With DFT (LDA), we obtain for Pca2₁ Hf<sub>0.5</sub>Zr<sub>0.5</sub>O<sub>2</sub> with Gd on 12.5% and Ta on 12.5% of the cation sites (at zero stress, single quasirandom Hf<sub>12</sub>Zr<sub>12</sub>Gd<sub>4</sub>Ta<sub>4</sub>O<sub>64</sub> supercell without domain walls, tensor axes: 1 long axis, 3 along P (P = 0 in fluorite)) (remark: not checked against measurements) a piezoelectric constant e33 of -1.87 C/m², a piezoelectric constant e31 of -1.46 C/m², a piezoelectric constant e32 of -1.59 C/m², a piezoelectric constant e15 of -0.18 C/m² and a piezoelectric constant e24 of 0.81 C/m².
With r2SCAN ΔSCF on r2SCAN+rVV10 geometries, we obtain for a C atom (bonded to H and 2 C; one of 3 alike) of intact adsorbed pyridine on clean α-Al<sub>2</sub>O<sub>3</sub>(0001) (0.73 nm⁻² coverage) (remark: less sure, as electrons probably drifted into a level that the hole pulls down) a core-level C 1s binding energy (from the vacuum level of the adsorbate-free surface, calibrated to one measured line) of 291.35 eV.
Calculations on the reaction CHC* → CH* + C* on Ni/Si-terminated NiSi(111) with harmonic transition-state theory on r2SCAN+rVV10//rev-vdW-DF2 (remark: the same calculation in rev-vdW-DF2 missed its lab check on barriers; the surface itself rearranges; the saddle has no imaginary mode on a rigid slab; the barrier may be too low, as DFT didn't follow the whole path) yield a log10 of the backward rate constant in s⁻¹ (300 °C, per site at unit coverages) of -3.6.
Calculations on Zn-Si co-doped wurtzite AlN with 8.33% Zn and 8.33% Si on the cation sites ((0001) film, +2% biaxial strain, Al<sub>40</sub>Zn<sub>4</sub>Si<sub>4</sub>N<sub>48</sub> SQS cell, homogeneous polarization switching via the h-BN-like structure) with r2SCAN+rVV10 (remark: not checked against measurements) yield a switching barrier of 314.7 meV per formula unit, an energy of the reversed state relative to the start, with the dopants left in place of 0.8 meV per formula unit and a spontaneous polarization (half the charge switched along c) of 127.4 μC/cm².